Computed values

With MACE-MPA-0 (machine-learned potential), we obtain for HfTaC2 (P4/mmm) a volume of 12 Å³ per atom.